4H-CSi, complex of nitrogen on the carbon site and beryllium on the silicon site, 4H polytype, q = 0, S = 1/2, C(h)–Si(h) pair, ≈Cs point group
functional: DD-PBE0 on HSE06 geometries
net spin on all the Be atoms: 0.06 electrons
net spin on all the C atoms: 0.88 electrons
net spin on all the N atoms: 0.01 electrons
net spin on all the Si atoms: 0.05 electrons